4H-carborundum, Cr substitutional on Si (Cr_Si), in its lowest form at each charge by DD-r2SCAN (remark: not checked against measurements) -> acceptor level (−/0) above Ev 2.57 eV, pressure coefficient of ε(0/-1) − EV 14 meV/GPa, ∂(E_CBM − ε(0/-1))/∂P -11 meV/GPa; vs lab value: SiC (4H, P63mc): defect level below the conduction band 0.74 eV (for Cr, acceptor, deep Cr3 level, DLTS)
beta-trisilicon tetranitride, Cd substitutional on Si (Cd_Si), net spin 1 μB at charge +1 and 2 μB at charge 0 by HISS (remark: the spin is unsure; this method missed its lab check) -> donor level (0/+) above Ev 0.46 eV, donor level (0/+) below Ec 6.16 eV